Simulation summary

Co2Sc2Si (100) in #71, 3.8 Å film
functional: HISS
work function: 3.63 eV

SnTa2Se4 in #8, neutral Se monovacancy (3-fold site), 35-atom cell, from the pure elements
functional: r2SCAN meta-GGA
formation energy: 2.31 eV

Al3NiCuIrY3 in #174
functional: DFT-LDA
density of states within about 0.4 eV of the Fermi level: 0.784 states/eV per atom

Rh3IrGe4 in Pm, neutral C interstitial, 32-atom cell
functional: r2SCAN meta-GGA
density of states within about 0.4 eV of the Fermi level: 0.268 states/eV per atom

titanite-type CaGe2O5 in C2/c, Na substituting for Ca, 1 in 4
functional: HISS
remark: doubtful
calculated widest gap near the Fermi level: 3.507 eV

BiSnAu (110) in #216, 12.1 Å film
functional: DFT (PBEsol)
calculated band gap: 0.00 eV

Lu2Si2O7 (010) in #14, 10.6 Å film
functional: vdW-DF2
electron affinity: 3.30 eV

AlIn4P2As3 in #8
functional: rMS-RPBEl
remark: doubtful: it includes the strain energy of another functional's geometry
formation energy: -0.28 eV per atom

NiMgO3 (100) in #62, 7.7 Å film
functional: HSEsol
calculated band gap: 1.08 eV

RhCu2I6 in #148
functional: v2-sregTM
density of states within about 0.4 eV of the Fermi level: 0.857 states/eV per atom

PdCa3Ba in #194
functional: r2SCAN meta-GGA
lattice constant a: 8.278 Å
lattice constant c: 6.766 Å
density: 3.010 g/cm³
mean distance to the nearest neighbour: 3.120 Å
shortest distance between two atoms: 2.865 Å

W3Ta2Si10 (001) in #12, 10.2 Å film
functional: r2SCAN meta-GGA
mean distance to the nearest neighbour: 2.599 Å
distance between the film's outermost nuclei: 8.075 Å
shortest distance between two atoms: 2.585 Å